Computed values

Calculations on an O atom (bonded to 3 Si at 1.69 to 1.75 Å; 4.0 Å from the defect's centre; 0.4 Å into the amorphous SiO2 from the interface) at an O vacancy (charge +2; 2.7 Å into the amorphous SiO2 from the interface) in a stack of SiO2 on Si3N4 with DFT-HSE06 (remark: one small model of the interface) yield an O IAO charge (ground state) of -0.87 e.
With DFT-HSE06, we obtain for an O atom (bonded to 3 Al at 1.75 to 2.02 Å; 2.8 Å from the defect's centre; 3.1 Å into the amorphous Al2O3 from the interface) at an O vacancy (charge 0; 2.0 Å into the amorphous Al2O3 from the interface) in a stack of amorphous Al2O3 film on amorphous InGaZnO4 (remark: one small model of the interface; includes a wider rearrangement of the stack) an O IAO charge (ground state) of -0.90 e.
Calculations on an O atom (bonded to 2 Al at 1.71 to 1.73 Å with an angle of 140°; 1.5 Å into the amorphous Al2O3 from the interface at the N face (000-1) of GaN) in a stack of GaN(0001)–Al2O3 interface structure with DFT-HSE06 (remark: one small model of the interface; the glass has partly ordered) yield an O IAO charge (ground state) of -0.95 e.
Calculations on an O atom (bonded to 2 Si at 1.62 to 1.64 Å with an angle of 132°; 3.9 Å from the defect's centre; 1.7 Å into the Si from the interface) at a regular Si-Si bond with added H (charge -1; 0.5 Å into the Si from the interface) in a stack of Si(001)–SiO2 interface model 3 with DFT-HSE06 (remark: one small model of the interface; the passivant doesn't stay bonded at the defect; the named bond stays whole, and another breaks) yield an O IAO charge (ground state) of -0.92 e.
Calculations on an O atom (bonded to 3 Zr at 2.04 to 2.15 Å; 1.8 Å into the monoclinic ZrO2 from the interface) in a stack of monoclinic ZrO2(001) on amorphous SiO2 with DFT-HSE06 (remark: one small model of the interface) yield an O IAO charge (ground state) of -0.78 e.
With DFT-HSE06, we obtain for an O atom (bonded to 1 C at 1.37 Å and 1 Si at 1.66 Å with an angle of 114°; bonded to the added C; 2.8 Å into the amorphous SiO2 from the interface) at interstitial C (charge +2; 3.9 Å into the amorphous SiO2 from the interface) in a stack of SiO2 film on (11-20)-oriented 4H-SiC (remark: one small model of the interface; includes a wider rearrangement of the stack; not converged with the cell's size) an O IAO charge (ground state) of -0.62 e.
Calculations on an O atom (bonded to 1 Al at 1.80 Å and 2 Hf at 2.01 to 2.27 Å; 4.9 Å from the defect's centre; 1.6 Å into the amorphous HfO2 from the interface) at an O vacancy (charge 0; 1.0 Å into the amorphous Al2O3 from the interface) in a stack of amorphous HfO2 film on amorphous Al2O3 with DFT-HSE06 (remark: one small model of the interface) yield an O IAO charge (ground state) of -0.80 e.
Calculations on an O atom (bonded to 4 Hf at 2.02 to 2.50 Å; 4.2 Å into the amorphous HfO2 from the interface) in a stack of amorphous HfO2 on an amorphous SiO2 substrate (structural model 2) with DFT-HSE06 (remark: one small model of the interface) yield an O IAO charge (ground state) of -0.79 e.
Calculations on an O atom (bonded to 3 Al at 1.80 to 1.90 Å; 1.9 Å from the defect's centre; 3.8 Å into the amorphous Al2O3 from the interface) at an O vacancy (charge +2; 5.1 Å into the amorphous Al2O3 from the interface) in a stack of amorphous Al2O3 film on amorphous InGaZn4O7 with DFT-HSE06 (remark: one small model of the interface; includes a wider rearrangement of the stack) yield an O IAO charge (ground state) of -0.87 e.
Calculations on an O atom (bonded to 1 Zn at 1.96 Å and 3 In at 2.12 to 2.37 Å; 6.4 Å into the amorphous In3GaZn2O8 from the interface) in a stack of amorphous HfO2 film on amorphous In3GaZn2O8 with DFT-HSE06 (remark: one small model of the interface) yield an O IAO charge (ground state) of -0.93 e.
With DFT-HSE06, we obtain for an O atom (bonded to 1 Hf at 2.00 Å and 2 In at 2.18 to 2.29 Å; 0.3 Å into the InAs from the interface) in a stack of HfO2 on the In-terminated (001) face of InAs (remark: one small model of the interface) an O IAO charge (ground state) of -0.82 e.
With DFT-HSE06, we obtain for an O atom (bonded to 2 Si at 1.63 to 1.67 Å with an angle of 130°; 3.3 Å from the defect's centre; 1.1 Å into the amorphous SiO2 from the Si/SiO2 interface at the channel's lower face) at a Si dangling bond (backed by three Si) (charge 0; spin moment 1 μB; 0.6 Å into the Si from the Si/SiO2 interface at the channel's lower face) in a stack of HfO2/SiO2 on Si(001) (model 2) (remark: one small model of the interface) an O IAO charge (ground state) of -0.89 e.